According to optB88-vdW//rev-vdW-DF2, the reaction RhCl(PF3)2* → RhCl(PF3)* + PF3* on Rh(111) precovered with 6.4 Cl per nm² (1.57 nm² cell) (remark: the same calculation in rev-vdW-DF2 missed its lab check on clean surfaces' barriers; the saddle has no imaginary mode on a rigid slab; the saddle is mainly another motion than the bond's breaking) has a forward activation barrier from the adsorbed reactant of 1.22 eV and an ETS(covered) − ETS(clean), both relative to the gas phase of 2.35 eV.
At the ωB97M-V//r2SCAN+rVV10 level, the reaction O-H* + Hf(NO3)4 → O-Hf(NO3)3* + HNO3 on methylated amorphous SiO2 (a model of SiOCH), with 2.8 Si-CH3 and 1.4 OH per nm² (1.45 nm² cell) (remark: not checked against measurements; one patch of a glass that a learned potential made; other bonds change too; the product isn't quite the equation's; the slab may have a lower form) shows an energy of the separated products relative to the separated reactants of -0.17 eV.
At the scalar-relativistic ωB97M-V level, an isolated pair of neutral Al and Cs atoms (lowest electronic state found, head-on collision, by centre-of-mass energy) (remark: not checked against measurements) shows a minimum approach distance at an energy of 1 eV of 2.411 Å, a minimum approach distance at an energy of 3 eV of 2.143 Å, a minimum approach distance at an energy of 10 eV of 1.787 Å, a minimum approach distance at an energy of 30 eV of 1.462 Å, a minimum approach distance at an energy of 100 eV of 1.097 Å and a minimum approach distance at an energy of 300 eV of 0.805 Å.
At the DFT (r2SCAN) level, an O atom (bonded to 1 In and 2 Ga; to 1 In, 2 Ga and 1 Zn without the defect; 3.65 Å from the defect) at an O vacancy (charge +2; the missing O was bonded to 1 In and 3 Zn; nearest metals Zn at 2.2 Å, In at 2.2 Å, Zn at 2.4 Å, Zn at 2.5 Å and Zn at 3.3 Å) in amorphous InGaZnO4 (remark: not checked against measurements; a learned potential made the glass; without the cell's charged background, about 0.2 eV higher per unit of positive charge; with the core hole its sign may differ) shows an initial-state ΔBE(O 1s) vs. the O mean in the defect-free film of 0.32 eV and an initial-state ΔBE(O 1s) vs. the same atom without the defect of 0.01 eV.
According to ωB97M-V without VV10//ωB97X-D3(BJ), gaseous AlH(OMe) (name: hydrido(methoxo)aluminium) has a dipole moment of 1.29 D.
At the rev-vdW-DF2//r2SCAN+rVV10 level, the reaction Hf* + 4 F* + 2 CO(g) → Hf vacancy + HfF4(CO)2(g) at a top Hf atom (originally bonded to 5 F and 1 O) on amorphous HfO2 with 6.7 F per nm² (1.19 nm² cell) (remark: not checked against measurements; one patch of a glass that a learned potential made; the surface is metastable, as it has a lower form) shows an overall reaction energy, normalised to the number of atoms removed of 2.90 eV.
According to hybrid DFT (HSE06), a vacancy–Fe defect pair (V_N–Fe_Ga) in wurtzite gallium(III) nitride (P63mc) (charge +3, spin 5/2, about C3v symmetry, nucleus: Ga with 4 N at 1.93 to 2.08 Å, 4.41 Å from the atom with the most spin) has a ⁶⁹Ga quadrupole coupling constant of 30.7 MHz, a nuclear quadrupole coupling asymmetry η of 0.00, a Voronoi spin population of the atom of 0.018 electrons, a net s-electron spin within the atom's projector augmented-wave sphere of 0.003 electrons, a local p-channel spin population (PAW-sphere projection) of 0.014 electrons and a d-projected spin magnetization within the atom's PAW sphere of 0.003 electrons.
At the ωB97M-V/SMD//B3LYP-D4 level, the third transition state in the aqueous cleavage of the Si-N bond of Si(NH2)2-NH in the ring Si(NH2)2NH(SiH2NH)2 (a cluster model of silicon nitride) by water (helped by H3PO4) (3 further explicit waters, etchant at 1 mol/L, associative path; at this point: H transfer) shows a Si-N Wiberg bond order (bond to the leaving group) of 0.62, an IAO net charge q(Si) of the central atom of 1.75 e and an IAO-derived partial atomic charge on the N being displaced of -1.06 e.
According to DFT-PBEsol, the MnP-type NiSi(010) / 7 atomic planes of N-terminated rock-salt TiN(111) / bcc Mo(110) junction (listed from the bottom up, matched at 5:19:20 surface cells, strained by up to 3%, close-packed rows parallel) (remark: the same calculation in r2SCAN missed its lab check; an idealized interface; a lower structure may exist) has a work of adhesion (between the lower NiSi and the TiN) of 3.04 J/m² and a thermodynamic work of adhesion, upper molybdenum on TiN of 5.76 J m⁻².
According to RPBE//r2SCAN+rVV10, an inhibitor layer of chlorotrimethylsilane (bound by SiMe3Cl → SiC3H9* + Cl*) on clean TiN (100) facet (1.78 nm² cell) (remark: r2SCAN+rVV10 missed its lab check on layers' densities and losses; its electronic state is in doubt) has a mean reaction energy of the molecules added between 0 and 0.6 per nm² of 0.31 eV, a mean reaction energy of the molecules added between 0.6 and 1.1 per nm² of 0.63 eV, a mean reaction energy of the molecules added between 1.1 and 1.7 per nm² of 1.21 eV, a mean reaction energy of the molecules added between 1.7 and 2.2 per nm² of 2.08 eV and a mean reaction energy of the molecules added between 2.2 and 2.8 per nm² of 4.83 eV.
At the CCSD(T)//ωB97X-D3(BJ) level, the gas-phase dissociative electron attachment e⁻ + SnMe(OH)3 → SnMe(OH)2⁻ + OH (remark: not checked against measurements) shows a thermodynamic threshold (T = 0 K) of 1.68 eV.
At the RPBE ΔSCF on r2SCAN+rVV10 geometries level, a Cl atom (bonded to Al and 2 Ni of the surface) of reacted SiHCl3 (split into Cl2HSi (on Ni) and Cl (on Al and Ni)) on clean (110)-oriented NiAl surface (coverage 1.08 per nm²) (remark: its lab check passed, but had no case like this; other products may be lower) shows a Cl 2p3/2 binding energy (referenced to the Fermi level, calibrated to one measured line) of 198.91 eV.
At the r2SCAN+rVV10 level, oxygen vacancy near the a-HfO2/a-SiO2 interface (0.3 Å into the amorphous HfO2 from interface 1, total charge 0, reaction: the O vacancy + H2 → 2 H on its cations) (remark: one path at one site in one model; the H2 is bound to the site; not checked against measurements) shows a reverse energy barrier of 1.37 eV.
At the rev-vdW-DF2//r2SCAN+rVV10 level, the reaction Cl* + GeH4 → H* + GeH3Cl on Si(100)-(2×1) with two Cl per dimer, one on each dimer atom (1.18 nm² cell) (remark: r2SCAN+rVV10 missed its lab check on barriers) shows an Ea from the adsorbed state of 1.53 eV and a transition-state energy referenced to the reactants at infinite separation of 1.40 eV.
At the RPBE on rescaled PBEsol geometries level, the step along [1-10] on the (110) surface of MoSi2 (C11b structure, unreconstructed, one layer high, from the vicinal (2 2 -1) surface with terraces 15.6 Å wide, second lowest-energy edge termination in PBEsol at midway chemical potentials, whose least coordinated atom is Si with 5 neighbours, stoichiometric) (remark: such dipoles came out smaller than the few measured ones) shows a step-edge dipole p_step per unit cell along the step (positive if the work function drops) of -0.259 D.
According to PBE0-D3(BJ)//ωB97X-D3(BJ), the gas-phase dissociative ionization e⁻ + CH2(SiH3)2 → SiH3CHSiH3⁺ (rearranged) + H + 2 e⁻ (parent molecule: 1,3-disilapropane) (remark: not checked against measurements) has a thermodynamic threshold (T = 0 K) of 10.33 eV.
At the r2SCAN on HSE06 geometries level, an O vacancy (V_O) in rutile stannic oxide (P42/mnm) (charge +1, spin 1/2, about C2v symmetry, nucleus: Sn with 6 O at 2.05 to 2.08 Å, 3.78 Å from the atom with the most spin, mean of 2 alike) shows a Voronoi spin population of the atom of 0.002 electrons.
According to ωB97M-V//ωB97X-D3(BJ), gaseous SnH(OH)3 (name: hydridotrihydroxotin) has a cation relaxation energy (E_relaxed − E_neutral geometry) of -1.00 eV.
According to DFT (LDA), bilayer WS2 on monolayer MoS2 with the stacking sequence AbA/BaB/AbA (sites lettered from the bottom, anions in capitals, strained to a common lattice) (remark: not checked against measurements) has a calculated energy gap of 1.01 eV.
At the DFT (LDA) level, monoclinic (P21/c) ZrO2 with Ni on 3.12% of the cation sites and compensating vacancies on 1.56% of the O sites (stress-free, one quasi-random Zr31NiO63 cell) shows an εr^S (static, mean) of 19.3, a lowest principal clamped static permittivity ε^S of 16.1, an intermediate principal component of the static permittivity tensor (clamped) of 20.0 and a largest principal static dielectric constant at fixed strain of 21.6.
According to HSE06 on r2SCAN geometries, an O atom (bonded to 3 In and 1 Ga; 2.51 Å from the defect) at interstitial H (charge -1; as H on metal; nearest metals Ga at 1.6 Å, Ga at 2.1 Å, Ga at 3.1 Å, In at 3.2 Å and In at 3.2 Å) in a-InGaZnO (In:Ga:Zn = 3:1:1) (remark: such values missed their lab check; a learned potential made the glass; usually not the lowest form at this charge; the sign means little, as η is near 1) has a ¹⁷O quadrupole coupling constant (C_Q) of 1.64 MHz.
According to harmonic transition-state theory on RPBE//rev-vdW-DF2, the surface reaction MoO2(CH3)I(ads) + H(ads) → MoO2I(ads) + CH4(ads) on Mo(321) (remark: only an estimate, as no saddle converged) has a log₁₀(k1/s⁻¹), forward step, per site with θ = 1 for each adsorbed reactant, T = 200 °C of -1.8, a log₁₀(k1/s⁻¹), forward step, per site with θ = 1 for each adsorbed reactant, T = 300 °C of 0.9, a log₁₀(k1/s⁻¹), forward step, per site with θ = 1 for each adsorbed reactant, T = 400 °C of 2.8 and a lg(k_rev/s⁻¹) at 300 °C, site-normalised, unit coverages of 3.9.
According to DFT (r2SCAN), wurtzite Al0.75Sc0.25N containing 16.7 at.% lanthanum relative to total cations ((0001) film at -2% biaxial strain, one quasi-random Al28Sc12La8N48 cell) (remark: the same calculation in r2SCAN+rVV10 missed its lab check) has an ε∞,⊥ of 5.67 and an ε∞ parallel to c of 5.79.
At the DFT (r2SCAN) level, Be on B's site in zinc-blende BP (F-43m) (charge -1) shows a Be self-force constant (same in all directions) of 16.1 eV/Å².
According to ωB97M-V/C-PCM//B3LYP-D4, the aqueous cleavage of the Si-Si bond of SiH(SiH3)2-SiH3 (a cluster model of silicon) by HF (3 further explicit waters, etchant at 1 mol/L, direct path with no adduct) (remark: this method missed its lab check; the change with temperature is unreliable) has a log10 of the pseudo-first-order Eyring rate constant per bond in s⁻¹ at 80 °C and 1 mol/L etchant of -7.5.
At the scalar-relativistic PBE0 level, an isolated pair of neutral N and Cl atoms (lowest electronic state found, relative to the separate atoms) (remark: not checked against measurements) shows an interaction energy ΔE_int at 0.1 Å of 8946.3 eV, an interaction energy ΔE_int at 0.125 Å of 6291.0 eV, an interaction energy ΔE_int at 0.15 Å of 4659.2 eV, an interaction energy ΔE_int at 0.2 Å of 2802.2 eV, an interaction energy ΔE_int at 0.25 Å of 1791.8 eV and an interaction energy ΔE_int at 0.3 Å of 1190.4 eV.
According to hybrid DFT (HSE06), a Cr dopant on a Hf site (Cr_Hf) in orthorhombic ordered Hf0.5Zr0.5O2 (Cmmm) (with the pure elements as reservoirs) (remark: a hybrid suits this metal reservoir poorly; not checked against measurements) has an E_f(q = -2, EF = E_VBM) of 11.77 eV.
At the ωB97M-V/SMD//B3LYP-D4 level, the H3PO4-assisted attack of water on Si(OH)3-OTi(OH)3 (a cluster representing titanium silicate) that breaks the Si–O bond in aqueous solution (3 further explicit waters, etchant at 1 mol/L, associative path) (remark: this method missed its lab check; includes the metal's uptake of water; the metal may hold too few waters; forms with a further bridge, which can be much lower, were left out) shows an electronic energy of the exit-channel complex relative to the separated-reactant asymptote of -41.0 kJ/mol.
According to RPBE-D3//r2SCAN+rVV10, Co(CO)3(NO)/monolayer MoS2, freestanding (coverage 0.72 per nm², intact) (remark: not checked against measurements) has an adsorbate binding energy Eb (more negative = stronger binding) of -0.41 eV.
According to ωB97M-V//r2SCAN+rVV10, the reaction Mo(CO)6 → Mo(CO)5* + CO at a full inhibitor layer of butanoic acid (bound by nPrCOOH + OH* → C4H7O2* + H2O; 4.5 per nm²), less one molecule per cell, on amorphous Al2O3 with 7.2 OH per 100 Å² of surface (1.11 nm² cell) (remark: not checked against measurements; one patch of a glass that a learned potential made; the reference layer relaxed to a lower form; the slab has a lower form) has a reaction energy before product desorption, relative to the separated reactants of 0.66 eV and an energy of the separated products relative to the separated reactants of 0.66 eV.
At the rev-vdW-DF2 level, Ru(dmbd)(CO)3 adsorbed on Ru(0001) precovered with 3.8 NH per nm² (1.59 nm² cell, dmbd: 2,3-dimethylbutadiene) shows a shortest Ru(adsorbate)–Ru(surface) bond length of 2.62 Å, a smallest bond length between C of the adsorbate and Ru of the surface of 2.00 Å, a smallest bond length between O of the adsorbate and Ru of the surface of 2.32 Å, a longest Ru-C bond length in the adsorbate of 2.37 Å, a longest C-C bond length in the adsorbate of 1.51 Å and a Ru–O bond length in the adsorbate of 2.29 Å.
According to rev-vdW-DF2, cyclo-CH(Si)CHCHCHCH adsorbed on the Ni/Si-terminated NiSi(111) surface has a net QTAIM charge on the adsorbate of -1.01 e, an adsorption-induced work function shift Δφ for a surface area of 1.16 nm² per adsorbate of -0.51 eV and a highest harmonic vibrational frequency of the adsorbate of 3105 1/cm.